OII-hafnium oxide | r2SCAN | formation energy from the elements: -3.8 eV/atom; vs measured: HfO2 (monoclinic, P21/c): formation enthalpy -1144.7 kJ/mol (298 K)
Mg2ZnSTe2 (P3m1, no. 156), (11-20) facet, d_slab = 4.3 Å | PBE+D3(BJ) (remark: doubtful: it includes the strain energy of another functional's geometry) | surface formation energy: 0.4 J m⁻²
Li2Mg (Cmcm, no. 63), Pb_Mg center, site fraction 1/12 | PBE | lattice parameter a: 4.851 angstrom | b-axis lattice constant: 10.31 angstrom | length of lattice vector c: 4.882 angstrom | mean dopant-site bond length (CN = 14): 3.135 angstrom | ΔV_atom/V_atom: -0.617 %
TiSn2SSe5 (Cm), sheet, 1 layer | PBE+D3(BJ) | cleavage energy E_cl: 0.4 J m⁻²
SiGe (R-3m), (0001) surface, 12.9 Å film, hydrogen-capped | r2SCAN | E_vac − E_CBM: 3.5 eV
Cu6PtNi (P-6m2, no. 187) | r2SCAN | volume: 12 Å³/atom
rutile VO2 (P42/mnm), (001) surface, 4.3 Å film | PBE | vacuum work function: 4.9 eV; vs measured: VO2 (P21/c): work function 4.81 eV
YBi2O4Cl (P4/mmm, no. 123), Cd_Bi center, doped with 25% cadmium | TASK (remark: doubtful) | total magnetization of the cell: 1 Bohr magnetons
EuCd2As2 (P-3m1, no. 164), (0001) facet, d_slab = 14.2 Å | PBEsol | surface formation energy: 0.5 J m⁻²
ZrTiSi4 (F222) | PBEsol | lattice parameter a: 4.920 angstrom | b-axis lattice constant: 8.409 angstrom | length of lattice vector c: 8.747 angstrom
K4IBr2Cl (I4/mmm, no. 139) | PET-OMat-S (machine-learned potential) | modulus of rigidity (Hill average): 6.62 GPa | Hill Young's modulus E_H: 17.32 GPa | maximum phonon frequency at Γ (simulation cell): 123.7 cm^-1 | ν (Hill average): 0.308 | longitudinal sound velocity v_l (polycrystalline): 2.863 km s⁻¹ | transverse sound velocity v_t of the polycrystalline aggregate: 1.509 km s⁻¹
NiSi (nickel monosilicide), (001)-oriented film, thickness ≈ 8 Å, Ge substituted for the outermost Si | r2SCAN | D(E) averaged from about 0.2 eV below to about 0.2 eV above E_F: 0.364 states/eV per atom
Cd2SnO4 (cadmium stannate) (Pbam, no. 55), (010) facet, d_slab = 5.0 Å | PBEsol | surface formation energy: 0.9 J m⁻²
HfSSe (P3m1, no. 156), Ta_Hf center, site fraction 1/9 | TASK | calculated width of the largest electronic gap close to E_F: 0.758 eV | calculated energy gap between occupied and unoccupied states: 0.000 eV
Sb2Te3 (antimony telluride), two-dimensional (2D) nanosheet | PBE | lattice parameter a: 4.309 angstrom | thickness d from the bottommost to the topmost atom: 7.423 angstrom
4H-silver, (0001) facet, d_slab = 16.9 Å | PBE | surface formation energy: 0.7 J m⁻²; vs measured: Ag (Fm-3m): mean surface energy 1.14 J/m² (crystal-vapour)
L12 MnPt3, (111) facet, d_slab = 4.5 Å | PBE | vacuum work function: 5.2 eV
Be5ZnO6 (Cm, no. 8), neutral O_i center, 36 atoms per supercell, pure elements as reference | r2SCAN | E_form: 2.2 eV
Co2Cu (C2/m, no. 12), (001) facet, d_slab = 11.3 Å | PBEsol | net spin moment: 1.1 μ_B/atom
Ca3La3CdPb (R-3m, no. 166) | SevenNet-l3i5 (machine-learned potential) | formation energy from the elements: -0.3 eV/atom
wurtzite cadmium sulfide, (11-20) facet, d_slab = 4.1 Å | PBEsol | E_vac − E_CBM: 3.8 eV; vs measured: CdS (P63mc): electron affinity 4.5 eV (approximate value)
2H-LiNbS2, neutral V_Nb center, 32-atom simulation cell | PBEsol | average nearest-neighbor outward relaxation at the defect site: 0.008 angstrom | largest atomic shift in the host crystal: 0.106 angstrom
wurtzite magnesium sulfide (P63mc, no. 186) | PBEsol | maximum phonon frequency at Γ (simulation cell): 344.1 cm^-1
SnSi5C6 (Cm, no. 8) | SCAN | calculated energy gap: 1.2 eV